HSEsol run on Hf₂MoRu (P4/mmm) finished: calculated band gap = 0.00 eV